First-principles data

Compound  Space group  Theory  Result  lab value
CaBi2Se4  Cmcm  r2SCAN+rVV10  electron density of states mass 0.27 m_e; effective density of conduction states at 300 K 3.5e+18 per cm³; distance to the next conduction band 0.08 eV; hole mass 0.58 m_e; hole density of states mass 1.1 m_e; effective density of valence states at 300 K 3e+19 per cm³  -
Rb2CdO2  Pbcn  r2SCAN  field gradient Vzz (O) -5.23 ×10²¹ V/m²; field gradient's asymmetry (O) 0.77; quadrupole coupling size (O) 3.24 MHz; highest NQR line (O) 0.890 MHz  -
Li2S2O6·2H2O  Pnma  r2SCAN+rVV10  bulk modulus 33 GPa  -
Ti3Nb3Sb2  Pmm2  r2SCAN  states at the Fermi level 1.16 per eV per atom  -
Sn4OS3  Pmn2_1  r2SCAN+rVV10  shear modulus 13.9 GPa; Young's modulus 35.3 GPa; Poisson ratio 0.27; density 4.89 g/cm³; hydrostatic bulk modulus 22.0 GPa; universal anisotropy index 2.3  -
Mg8Ag6Zn  R-3  r2SCAN  width of hyperbolic range 0.00 eV; mean interband ε2 from 800 to 2500 nm 24  -
Y2Ru5InSi2  P4/mbm  r2SCAN  volume 16.5 Å³ per atom  -
Zr3Ag2In4  C2/m  r2SCAN  interband ε2 (0.5 eV) 33; interband ε2 (0.75 eV) 28; interband ε2 (1 eV) 31; interband ε2 (1.25 eV) 27; interband ε2 (1.5 eV) 22; interband ε2 (2 eV) 16  -
Cs3Y2BiSe6  C2/m  r2SCAN+rVV10  nearest neighbours (Y–Se) 2.89 Å; nearest neighbours (Bi–Se) 2.96 Å; nearest neighbours (Cs–Se) 3.53 Å  -
Ta2Cr3Ge  P6_3/mmc  r2SCAN  interband ε2 (3 eV) 20; interband ε2 (5 eV) 12  -
In3Ga8Sn3  Immm  r2SCAN  volume 22.5 Å³ per atom  -
MnTeO3  Pnma  r2SCAN+U  Neel temperature 47 K; mean field temperature 65 K; Curie Weiss temperature -72 K; magnon bandwidth 6.8 meV; fastest magnon speed 2.6 km/s  Néel temperature = 61 K (orthorhombic high-pressure form, MnSeO3 type), Curie-Weiss temperature = -130 K (orthorhombic high-pressure form, MnSeO3 type)
SnSbAs  Imm2  r2SCAN+rVV10  field gradient Vzz (Sn) -2.77 ×10²¹ V/m²; field gradient's asymmetry (Sn) 0.30; field gradient Vzz (As) -7.86 ×10²¹ V/m²; field gradient's asymmetry (As) 0.22; quadrupole coupling size (As) 59.1 MHz; highest NQR line (As) 29.8 MHz  -
Sc3P2S  P-3m1  r2SCAN  bulk modulus 101 GPa  -
Pd6Zn5  Immm  r2SCAN  calculated band gap 0.00 eV  -
alpha-(O2)AuF6  -  r2SCAN+rVV10  electron density of states mass 8.8 m_e; effective density of conduction states at 300 K 6.6e+20 per cm³; distance to the next conduction band of its spin 2.15 eV; distance to the conduction bottom of the other spin 0.67 eV; hole mass 5.0 m_e; hole density of states mass 5.1 m_e  -